a-Ta2O5 (4.7 OH/nm²), N atom (in C12H29N3Ta; bonded to C and Ta) of the adsorbed product of the step O-H* + Ta(NtBu)(NEt2)3 → O-Ta(NtBu)(NEt2)2* + HNEt2, coverage 0.79 × 10¹⁴ cm⁻²; r²SCAN on r²SCAN+rVV10 geometries (remark: one small patch, and a learned potential made the glass; the surface is metastable, as it has a lower form; the product may have lower forms); ground-state Bader charge of N -1.27 e; Bader charge on N in the core-hole state, including the charge of the hole -1.14 e; Bader electron gain ΔN of the adsorbate in response to core ionization (overestimates the transferred charge) 0.17
hexagonal boron nitride, vacancy–Be defect pair (VN–BeB), at the measured lattice, charge +2, atom: N with 2 B at 1.39 to 1.44 Å and 1 Be at 1.57 Å, 1.6 Å from the defect; PBEsol ΔSCF on r²SCAN geometries (remark: such values missed their lab check); N 1s core-level binding energy shift from the defect-free crystal 0.24 eV